First-principles data

compound	space group	system	method	result
WMoGeSi3	Cmcm	Ga substituting for Ge, 25% Ga	PBEsol	average DOS within approximately ±0.4 eV of the Fermi level 0.216 states/eV per atom
ZrTiPt2Si2	No. 26	zinc-on-platinum substitution (Zn_Pt) (next to 2 Pt, 4 Si, 4 Ti and 2 Zr), 1 in 8	HISS	average DOS within approximately ±0.4 eV of the Fermi level 0.280 states/eV per atom
Ag8PdZnAl2	No. 8	close pair	r²SCAN	average DOS within approximately ±0.4 eV of the Fermi level 0.290 states/eV per atom
infinite-layer SrCuO2	P4/mmm	Sc substituting for Sr, 1 in 8	r2SCAN+SOC	average DOS within approximately ±0.4 eV of the Fermi level 0.171 states/eV per atom
Sr2PtZn7	No. 115	neutral xenon at an interstitial site (Xe_i), 30-atom cell	optB88-vdW	average DOS within approximately ±0.4 eV of the Fermi level 0.452 states/eV per atom
Sc5RhPd4	No. 123	neutral vacancy on the palladium sublattice (V_Pd) (8-fold site), 40-atom cell	PBEsol	average DOS within approximately ±0.4 eV of the Fermi level 0.719 states/eV per atom
Y2Pt4Ge3Si	P-4m2	neutral Si-on-Pt antisite (site 2 of 3), 30-atom cell	HSEsol	average DOS within approximately ±0.4 eV of the Fermi level 0.303 states/eV per atom
Ti3Te	Pm-3n	neutral B interstitial, 32-atom cell	PBEsol	average DOS within approximately ±0.4 eV of the Fermi level 1.193 states/eV per atom
Y5Rh2Au	Fmmm	-	LDA	average DOS within approximately ±0.4 eV of the Fermi level 0.913 states/eV per atom
Mg2TaPd9	No. 123	-	optB88-vdW	average DOS within approximately ±0.4 eV of the Fermi level 0.692 states/eV per atom
SrRhNiGa2	No. 119	platinum-on-rhodium substitution (Pt_Rh), 1 in 5	SOGGA	average DOS within approximately ±0.4 eV of the Fermi level 0.472 states/eV per atom
Y3Sc3AsS5	No. 8	-	r²SCAN	average DOS within approximately ±0.4 eV of the Fermi level 0.460 states/eV per atom; Voigt–Reuss–Hill shear modulus 54.13 GPa; E_Hill 136.8 GPa; enthalpy of mixing ΔH_mix from the C2/m end members Sc6AsS5 and Y6AsS5 22.03 meV per atom; polycrystalline Poisson's ratio ν (Hill average) 0.264; longitudinal sound speed in the polycrystalline material 6.187 km s⁻¹
TaSi2	No. 151	cobalt-on-tantalum substitution (Co_Ta), 1 in 9	r2SCAN+rVV10	average DOS within approximately ±0.4 eV of the Fermi level 0.300 states/eV per atom
Ti2Sn3Se10	No. 2	antimony-on-tin substitution (Sb_Sn) (site 2 of 2), 1 in 6	rVV10	average DOS within approximately ±0.4 eV of the Fermi level 0.404 states/eV per atom
InB3P4	No. 115	selenium-on-phosphorus substitution (Se_P) (next to 4 B), 6.25% Se	LDA	average DOS within approximately ±0.4 eV of the Fermi level 0.156 states/eV per atom
Sn4Ge5Si7	No. 8	-	r²SCAN	average DOS within approximately ±0.4 eV of the Fermi level 0.049 states/eV per atom